Computed values

crystal, space group, case, theory, remark, result
Ti–O scission reaction between H3PO4 and a water-solvated titanium silicate cluster (Ti(OSiH3)2(OH)-OSiH3), -, "3 added explicit waters, c(etchant) = 1 mol/L, via initial addition of the new group to the metal", LC-ωPBE-D3(BJ)/SMD//B3LYP-D4, "this method missed its lab check; in ωB97M-V/SMD it lies below a neighboring minimum, so is no barrier from that side; includes the metal's uptake of water; the metal may hold too few waters; forms with a further bridge, which can be much lower, were left out", Gibbs free energy change from the isolated reactants to the second transition state (hydrogen transfer) at 25 °C -8.9 kJ/mol
beta-carborundum, -, "Sc replacing Si, charge-state-specific ground-state geometry", r²SCAN, not checked against measurements, minimum principal component of the elastic dipole tensor for q = 0 (positive = expansive) 12.9 eV; intermediate eigenvalue of the elastic dipole tensor in charge state 0 (positive for lattice expansion) 13.5 eV; maximum eigenvalue of the elastic dipole tensor Pij for q = 0 (positive = expansive) 13.5 eV
diamond cubic Si, Fd-3m, "C on Si's site next to interstitial Cl, net spin 0 μB at charge +1 and 1 μB at charge 0", DD-r²SCAN, "such barriers missed their lab check, and real ones can be far lower", "hole capture barrier Eb (classical, CCD, initial charge state q = 0) 1.12 eV"
reaction [Zr(OH)2(H2O)6]²⁺ + C2H4O2 ⇌ [Zr(C2H3O2)(OH)(H2O)5]²⁺ + 2 H2O in aqueous solution, -, "ligand, in any protonation state: acetate", DLPNO-CCSD(T)/CBS//B3LYP-D4 plus ωB97M-V/SMD solvation with no outer waters, "not checked against measurements, and ωB97M-V/SMD's mean absolute error on binding constants is 9.3 log units", base-10 logarithm of the equilibrium constant at 25 °C 5.2
bixbyite diindium trioxide, Ia-3, "Os replacing In, charge +2, spin 3/2, on the In site with 6 O at a mean 2.18 Å, about S6 symmetry, nucleus: In with 6 O at 2.11 to 2.24 Å, 3.86 Å from the atom with the most spin, mean of 6 alike", HSE06, -, quadrupolar coupling constant CQ of ¹¹⁵In -140 MHz; EFG asymmetry parameter η 0.31; Voronoi atomic spin population ρ 0.002 electrons; s-orbital spin population in the atom's PAW sphere 0.001 electrons; atomic p spin population ρp (PAW sphere) 0.001 electrons; d contribution to the site's PAW-sphere spin magnetisation 0.001 electrons
gaseous ReO2(NH2), -, name: amidodioxorhenium, binary-encounter-Bethe (BEB) theory on G0W0 levels//ωB97X-D3(BJ), not checked against measurements, ⟨σ_ion v⟩ for Maxwellian electrons at kT_e = 2 eV 3.1e-16 m³/s; ⟨σ_ion v⟩ for Maxwellian electrons at kT_e = 3 eV 2.3e-15 m³/s; ⟨σ_ion v⟩ for Maxwellian electrons at kT_e = 5 eV 1.4e-14 m³/s; ⟨σ_ion v⟩ for Maxwellian electrons at kT_e = 10 eV 7.3e-14 m³/s
"Te-doped AlAs (F-43m, 6.8×10²⁰ cm⁻³, 3.12% of As sites substituted)", -, "periodic charge-neutral doping, pristine r2SCAN lattice constants, SOC not included", TASK on r²SCAN geometries, not checked against measurements, "Fermi velocity relative to that of the undoped band, corrected for supercell zone folding 1.02; unfolded spectral weight at the Fermi wave vector kF 91 %; projection of the band onto Te atoms at the Fermi surface 3.4 %; projected weight of the undoped band on the atom to be replaced, at the Fermi surface 1.4 %"
tantalum at the coincidence-lattice interface between Mo(110) and the Si-terminated (111) face of cubic 3C-SiC, -, "Γ = 1/0.84 atoms/nm², 6:5 interface supercell, twisted by 19.5°, SiC lattice strained 2.3% and 0.2%", r²SCAN, "this method missed its lab check; an idealized interface, with no sites tried inside the SiC; includes a transfer of charge that parted faces wouldn't have", "ΔW_sep per solute atom (Rice-Wang), solute on the SiC fracture surface, negative for embrittlement 2.02 eV; change in ideal work of separation per unit area on solute segregation, solute remaining on the SiC surface 0.38 J m⁻²"
β-Si3N4, P63/m, "Ti on Si's site next to a vacancy of N, on the N site with 3 Si neighbours at a mean 1.73 Å, net spin 1 μB at charge 0 and 0 μB at charge -1", r²SCAN, this method missed its lab check, acceptor ionization energy (0/-) 2.27 eV; (0/-) charge transition level below the CBM 2.71 eV
"Al-doped MgZnO2 (Pmc2₁), 12.5% Al_Mg, 2.6×10²¹ cm⁻³", -, "atomically ordered alloy, neutral dopants on a regular lattice, r2SCAN cell of the dopant-free crystal, SOC off", r²SCAN, the same calculation in HSE06 missed its lab check, "ΔEBM (pristine host, rigid-band model, equal electron density) 1.588 eV; rigid-band conductivity effective mass of the pure host at the same free-electron density 0.601 m_e; unscreened plasma energy Ep for an equal density of conduction electrons in the frozen band structure of the undoped crystal 2.46 eV"
a-InGaZnO (In:Ga:Zn = 1:4:1), -, "O atom (bonded to 2 Ga at 1.76 to 1.81 Å), quenched, defect-free, sample ID 7", HSE06 on r²SCAN geometries, such values missed their lab check; a learned potential made the glass, ¹⁷O quadrupolar coupling constant C_Q 4.75 MHz
gas-phase dissociative electron attachment e⁻ + PdCp(allyl) → Pd(allyl)⁻ (rearranged) + Cp, -, -, CCSD(T)//ωB97X-D3(BJ), not checked against measurements, thermochemical threshold Eth(0 K) 2.44 eV
a-InGaZnO (In:Ga:Zn = 1:3:6), -, "Ga atom (neighbours O at 1.83, 1.85 and 1.85 Å; H at 1.58 Å; nearest metal Zn at 2.95 Å; 1.58 Å from the defect) at interstitial H (charge -1; as H on metal; nearest metals Ga at 1.6 Å, Ga at 2.0 Å, Ga at 2.9 Å, In at 3.0 Å and Zn at 3.3 Å)", r²SCAN ΔSCF, "not checked against measurements; a learned potential made the glass; usually not the lowest form at this charge; without the cell's charged background, about 0.2 eV higher per unit of positive charge", ΔEB(Ga 2p) with respect to the pristine-film Ga average -0.40 eV
a shorted capacitor of polar (Pca21) ZrO2 (001) between Ti-ended TiN(111) electrodes, -, "10 cation planes thick, rock-salt TiN strained to fit the film, abrupt single-domain model, polarization counted from cubic fluorite, planes counted from the interface that the polarization points away from", r²SCAN+rVV10, not checked against measurements, DOS(EF) of cation plane 7 0.0079 per eV per cation; DOS(EF) of cation plane 8 0.078 per eV per cation; DOS(EF) of cation plane 9 0.11 per eV per cation; DOS(EF) of cation plane 10 0.34 per eV per cation
TaSi2 (tantalum disilicide), P6222, "oxygen trapped by the silicon vacancy, O with 1 neighboring Si, incl. vacancy formation, μ_O from H2O with H2 released, μ_Si from pure Si", r²SCAN, not checked against measurements, solution energy E_sol excluding zero-point energy 2.68 eV; E_sol (with ZPE) 2.45 eV
amorphous In-Ga oxide (In:Ga = 1:2), -, "O atom (bonded to 1 In and 2 Ga; 3.12 Å from the defect) at an O vacancy (charge +2; the missing O was bonded to 3 In and 1 Ga; nearest metals In at 2.3 Å, In at 2.3 Å, Ga at 2.5 Å, In at 2.9 Å and Ga at 3.6 Å)", HSE06 on r²SCAN geometries, such values missed their lab check; a learned potential made the glass; includes a lasting rearrangement of the glass, ¹⁷O quadrupolar coupling constant C_Q 4.44 MHz
reaction Ru(PhEt)(chd)* → Ru(cyclo[C(CHCH3)CHCHCHCHCH])(chd)* + H* on Ru(0001) precovered with 7.5 CO per nm², -, "1.59 nm² cell, PhEt: ethylbenzene, chd: 1,3-cyclohexadiene", harmonic transition-state theory on optB88-vdW//rev-vdW-DF2, "the same calculation in rev-vdW-DF2 missed its lab check on clean surfaces' barriers; the barrier may be too high, as the path starts above the reactants' lowest state; may be too fast, as any rise to the separated fragments isn't counted", log10 of the forward rate constant in s⁻¹ at 200 °C 6.9; log10 of the forward rate constant in s⁻¹ at 300 °C 8.0; log10 of the forward rate constant in s⁻¹ at 400 °C 8.8
slab of GaN with Si3N4-covered polar faces, -, Si atom (bonded to 4 N at 1.71 to 1.78 Å; 3.4 Å from the defect's centre; 3.2 Å into the amorphous Si3N4 from the interface at the N face (000-1) of GaN) at an N vacancy (charge +3; 4.0 Å into the amorphous Si3N4 from the interface at the N face (000-1) of GaN) in a stack, HSE06, one small model of the interface, ground-state intrinsic atomic orbital charge q_IAO of Si 1.44 e
monoclinic hafnium(IV) oxide, P21/c, "O vacancy neighboring Sr replacing Hf, charge +1, spin 1/2, on the O site with 3 Hf at a mean 2.08 Å, about C1 symmetry, nucleus: Sr with 7 O at 2.29 to 3.08 Å, part of the defect, 2.34 Å from the atom with the most spin", DD-PBE0 on HSE06 geometries, this charge is never the stable one; the isotropic part lacks core polarization, isotropic ⁸⁷Sr hyperfine coupling constant -8.80 MHz; axial hyperfine constant b(⁸⁷Sr) (with A∥ = a + 2b) -4.10 MHz
a-InGaZnO (In:Ga:Zn = 2:3:1), -, "H atom (neighbours In at 1.75 Å (which has 4 O), Ga at 1.86 Å (3 O); nearest O at 2.34 and 2.36 Å) at an O vacancy with one H 2.9 Å away (charge -1; as H on metal; the missing O was bonded to 1 In and 2 Ga; the metals nearest to the vacant site are Ga at 1.4 Å, Ga at 1.6 Å, In at 2.2 Å, Ga at 2.8 Å and Ga at 3.5 Å)", LAK on r²SCAN geometries, "such values missed their lab check, which had only other elements; a learned potential made the glass; metals trap two of the electrons, and in HSE06 such forms are almost never as stable as charge +1", C_Q(²H) 0.080 MHz; EFG asymmetry parameter η 0.16
polar orthorhombic (Pca21) Hf0.5Zr0.5O2 with Zn on 3.12% of the cation sites and compensating vacancies on 1.56% of the O sites, -, "(111) film at +2% biaxial strain, one quasi-random Zr16Hf15ZnO63 cell, uniform polarization reversal with oxygen crossing the cation planes, through Pbcm", r²SCAN+rVV10, this method missed its lab check; real films switch at far lower fields, "Ec,int from the path's maximum slope, forward direction 16.3 MV/cm; intrinsic coercive field from the maximum slope of the switching path, backward 15.5 MV/cm"
"Na-doped ZnSe (F-43m, 6.9×10²⁰ cm⁻³, 3.12% of Zn sites substituted)", -, "periodic charge-neutral doping, pristine r2SCAN lattice constants, SOC not included", HSE06 on r²SCAN geometries, this method missed its lab check, increase in the optical absorption threshold energy 0.273 eV; optical (conductivity) effective mass of holes 0.740 m_e; bare plasma energy 1.13 eV
GeTe (germanium(II) telluride), R3m, "polar rhombohedral structure, in uniaxial strain normal to (11-20), lateral lattice held", r²SCAN, past the first instability in r2SCAN, volume strain εV in tension at ε = 6% 6.0 %; volume strain εV in tension at ε = 9% 9.0 %; volume strain εV in tension at ε = 12% 12.0 %; volume strain εV in tension at ε = 15% 15.0 %; volume strain εV in tension at ε = 18% 18.0 %; volume strain εV in tension at ε = 21% 21.0 %
rutile germanium(IV) oxide, -, "vanadium replacing Ge, total magnetization (μB): 0 for q = +1, 1 for q = 0", DD-r²SCAN, -, (+/0) charge transition level above the VBM 1.04 eV; donor ionization energy (+/0) 3.96 eV